Computed values

Compound; Space group; Case; Method; Result
ScRh₃Ge₂; P6mm; -; r²SCAN; "shear modulus 86 GPa; Young's modulus 218 GPa"
(110)-oriented ordered Ga₀.₅Al₀.₅Sb surface; Pmn2₁; -; r2SCAN+rVV10; surface energy 0.83 J/m²
AuAlTe₂; I4̄2d; -; r2SCAN+rVV10; "density 6.73 g/cm³; cohesive energy 3.44 eV/atom"
ZnSnBi₂; I4̄2d; -; r2SCAN+rVV10; "shear modulus 19.2 GPa; Young's modulus 50 GPa"
Mg₁₅V₂O₁₈; P3̄1m; -; HSE06; "density 3.77 g/cm³; energy above competing phases 24 meV/atom"
(110)-oriented ZnMn₃Al₈O₁₆ surface; P4̄m2; -; r2SCAN+U; surface energy 1.55 J/m²
NaV₂O₅; P1̄; -; r²SCAN; lead of parallel spins over the best other order -3 meV per magnetic atom
(001)-oriented CuAgAl surface; P2/m; -; r²SCAN; surface energy 0.95 J/m²
CaLaO2; R-3m; (10-14) surface; r²SCAN; work function 2.52 eV
Ag15Sn2P15N32; I-4; -; HSE06; calculated band gap 2.77 eV
W₄As₃S₈; P3̄; -; vdW-DF-cx; net magnetic moment 0.00 μB per atom
Cd₃₀SnSe₁₆S₁₆; Cm; -; r2SCAN+rVV10; "shear modulus 15 GPa; Young's modulus 41 GPa"
Hf5Te4; I4/m; -; PBEsol; "density 11.10 g/cm³; energy above competing phases -28 meV/atom; states at Fermi level 0.58 per eV per atom"
Cu₂ZnSiTeS₃; Cm; -; HSE06; formation energy -0.56 eV per atom
calcite-type GaBO₃; R3̄c; neutral vacant O site, oxygen chemical potential at its upper limit; HSE06; formation energy 6.21 eV
Ni3InAs; Pbcm; (100) surface; the study of adsorption in the RPA (on RPBE's orbitals and structures); energy of CO on one atom less that at its best other site, in the RPA -0.22 eV